{"formula": "Si30C10O55H30 model of organosilicate glass (SiCOH) with a methyl-to-silicon ratio of 1:3", "case": "one HF molecule, closest guest–host pair H···O at 2.26 Å, in one cell's bottleneck centred 2.5 Å from the nearest atom of the glass without the guest", "xc": "r2SCAN on r2SCAN+rVV10 geometries", "remark": "not checked against measurements; the glass is a bond-switching model; a lower path may be missing", "ETS − E_gas for permeation (TS: highest point of the easiest path through the glass, gas: free-gas reference state) [eV]": -0.17, "bottleneck energy of the easiest diffusion path through the glass, relative to the most stable site [eV]": 0.28}
{"formula": "reaction of the adsorbed tetramethylethylenediamine complex Co(tmeda)Cl2 with adsorbed Al(CH3)2Cl to yield the adsorbates Co(tmeda)Cl and Al(CH3)2Cl2 on CoAl(110) terminated by aluminum and cobalt", "case": "tmeda: tetramethylethylenediamine", "xc": "r2SCAN+rVV10//rev-vdW-DF2", "remark": "this method puts whole depositions too far uphill; the energy of spin polarization is rev-vdW-DF2's; a bond is so stretched that an adsorbate may be little more than its pieces; a pose with a barely broken bond is lower; the slab's lower magnetic state isn't used", "reaction energy for separately adsorbed reactants and products [eV]": -1.31}
{"formula": "Si1 Y1", "sg": "Cmcm", "case": "Y excess of 0.2 at.%", "xc": "PBEsol + transition-state theory with r2SCAN vibrations", "remark": "the same calculation in r2SCAN missed its lab check on diffusion in compounds; a lower path may exist", "activation energy for net-transport (not tracer) diffusion of Y along the a axis at 300 °C [eV]": 3.64, "log₁₀ of the a-axis Y diffusivity for net mass transport (not the tracer diffusivity) in cm²/s at 100 °C": -51.7, "log₁₀ of the a-axis Y diffusivity for net mass transport (not the tracer diffusivity) in cm²/s at 300 °C": -34.6, "log₁₀ of the a-axis Y diffusivity for net mass transport (not the tracer diffusivity) in cm²/s at 400 °C": -29.8}
{"formula": "gaseous Mo(C2H4)(CO)3⁻", "case": "doublet, anion of: tricarbonyl(ethylene)molybdenum", "xc": "ωB97X-D3(BJ)", "min. Mo-C distance (centre to ligand) [angstrom]": 1.902, "longest Mo–C distance from the central atom to a ligand [angstrom]": 2.275, "smallest angle between two Mo–C bonds at the same Mo atom [degrees]": 87, "maximum C-Mo-C angle [degrees]": 94, "smallest C-Mo-C2H4 angle [degrees]": 102, "largest C-Mo-C2H4 angle [degrees]": 156}
{"formula": "bare W(110)", "case": "C atom (in C5H15N2Si; bonded to 3 H and N; one of 4 alike) of reacted SiMe2(NMe2)2 (split into C5H15N2Si (on W) and CH3 (on W)), coverage 0.88 per nm²", "xc": "r2SCAN ΔSCF on r2SCAN+rVV10 geometries", "remark": "not checked against measurements; other products may be lower; the hole is probably overscreened in this small cell; a charge-transfer final state, so the main line may lie higher", "C 1s core-level shift (CLS) referenced to C with 3 H and one N as neighbors in the free SiMe2(NMe2)2 molecule, with the adsorbate-free substrate's work function added [eV]": 0.00, "final-state (screening) part of the C 1s shift (relative to C bonded to 3 H and N in gaseous SiMe2(NMe2)2, after adding the adsorbate-free surface's work function) [eV]": -1.49}
{"formula": "ordered Hf0.5Zr0.5O2", "sg": "Cmmm", "case": "Cr at an interstitial site, Δμi = 0 for all elements, relative to the elemental phases", "xc": "hybrid DFT (HSE06)", "remark": "a lower state may be missing; a hybrid suits this metal reservoir poorly; not checked against measurements", "defect formation enthalpy with the Fermi energy at midgap [eV]": -0.92, "favoured charge state with the Fermi energy at the middle of the band gap [e]": 3, "defect formation energy of the +4 charge state for EF at the valence band edge [eV]": -9.54, "defect formation energy of the +3 charge state for EF at the valence band edge [eV]": -8.90, "defect formation energy of the +2 charge state for EF at the valence band edge [eV]": -5.30, "defect formation energy of the +1 charge state for EF at the valence band edge [eV]": -0.92}
{"formula": "Sb4 Ta5", "sg": "I4/m", "case": "cell and coordinates from the r²SCAN meta-GGA", "xc": "HSE06 + Boltzmann transport with a constant relaxation time", "remark": "the same calculation in r2SCAN missed its lab check on Hall coefficients for a constant mean free path; a component's sign depends on the scattering that is assumed", "weak-field ordinary Hall coefficient at 295 K with the magnetic field along the a axis [×10⁻¹⁰ m³/C]": -0.927, "low-field ordinary Hall coeff. (295 K, B ∥ c, n-type negative) [×10⁻¹⁰ m³/C]": -15.6, "direction-averaged ordinary low-field Hall coefficient RH at 295 K (negative for electrons) [×10⁻¹⁰ m³/C]": -5.83}
{"formula": "β-Si3N4(0001) (6.0 NH2/nm², 6.0 NH/nm²)", "case": "Hf atom (in C6H18HfN3; bonded to 3 N, and to 2 N of the surface) of the adsorbed product of the step N-H* + HfCp(NMe2)3 → N-Hf(NMe2)3* + CpH, θ = 0.67 nm⁻²", "xc": "PBEsol ΔSCF on r2SCAN+rVV10 geometries", "remark": "its lab check passed, but had no case like this; its calibration, in a metal, may not carry over; the product may have lower forms; less sure for a transition metal in a compound", "Hf 4f7/2 binding energy (referenced to the vacuum level of the adsorbate-free surface, calibrated to one measured line) [eV]": 18.85}
{"formula": "amorphous In-Ga-Zn-O (In:Ga:Zn = 1:2:1)", "case": "Ga atom (neighbours O at 1.79, 1.85, 1.87 and 1.94 Å; nearest metal Zn at 3.06 Å), defect-free, melt-quenched sample 4", "xc": "r2SCAN ΔSCF", "remark": "not checked against measurements; a learned potential made the glass", "Ga 2p XPS binding energy shift vs. the mean over Ga atoms in the defect-free film [eV]": -0.02}
{"formula": "gaseous InH3(SMe2)", "case": "name: (dimethyl sulfide)trihydridoindium", "xc": "B2GP-PLYP-D3(BJ)//ωB97X-D3(BJ)", "remark": "not checked against measurements", "VIE [eV]": 9.49, "AEA to a weakly bound anionic complex of fragments [eV]": 0.29, "VDE (anion optimizes to a loose complex of fragments) [eV]": 3.75}
{"formula": "heavily doped Ge (Fd-3m) with As substituting for 0.463% of the host atoms (2.0×10²⁰ cm⁻³)", "case": "non-SOC calculation, ordered array of neutral impurities, host at its undoped r2SCAN lattice constants, conduction band edge defined at L", "xc": "LAK on r2SCAN geometries", "remark": "not checked against measurements", "doping-induced shift of the lowest level of the split conduction band edge [eV]": -0.112, "spectral weight of the lowest sublevel of the split CBM [%]": 23, "energy shift on doping of the second-lowest component of the split conduction band minimum [eV]": -0.017, "spectral weight (split conduction band edge, 2nd-lowest level) [%]": 75}
{"formula": "alpha-Al2O3", "sg": "R-3c", "case": "Ge on Al's site next to a vacancy of Al, charge -1, spin 1/2, about C1 symmetry", "xc": "DD-PBE0 on HSE06 geometries", "total net spin on aluminum atoms [electrons]": -0.02, "total net spin on germanium atoms [electrons]": 0.00, "total net spin on oxygen atoms [electrons]": 1.02}
{"formula": "Al3 Zr4", "sg": "P6/mmm", "case": "V_Zr-V_Al divacancy", "xc": "RPBE", "remark": "the same calculation in r2SCAN missed its lab check on diffusion in compounds", "effective energy of formation of the defect at 300 °C, stoichiometric crystal [eV]": 3.79}
{"formula": "unimolecular decomposition of the isolated, weakly bound GaH3(AsH3)⁻ complex to GaH2(AsH3)⁻ and atomic H", "xc": "ωB97M-V//ωB97X-D3(BJ)", "remark": "not checked against measurements", "dissociation energy D_0 [eV]": 2.83}
{"formula": "Ga1 N1", "case": "Li on the Ga site complexed with Li at an interstitial site, charge -1, Cs symmetry, local vibrational mode: the 2nd highest of 9 found about its light atoms, mainly a stretch of N-Li", "xc": "DFT (r2SCAN)", "remark": "further local modes may be missing; may lie within the host's longitudinal optical band", "fractional contribution to the kinetic energy of the mode from one nitrogen atom located 1.90 Å from the defect lithium": 0.52, "fractional contribution to the mode's kinetic energy from the defect lithium atom whose nearest nitrogen neighbour is further away": 0.14, "fractional contribution to the kinetic energy of the mode from one nitrogen atom located 1.85 Å from the defect lithium": 0.08}
{"formula": "[WO2(C2H3O2)(OH)2(H2O)]⁻ in aqueous solution", "case": "distorted octahedral, singlet, ligand bound by 1 carboxyl O; ligand, in any protonation state: acetate", "xc": "ωB97M-V/SMD//B3LYP-D4 with no outer waters", "HOMO level [eV]": -10.377, "orbital energy of the possibly diffuse LUMO [eV]": 0.893, "solvation energy from a continuum solvent model [kJ/mol]": -287.7, "dipole moment (origin at the center of mass) [D]": 7.62}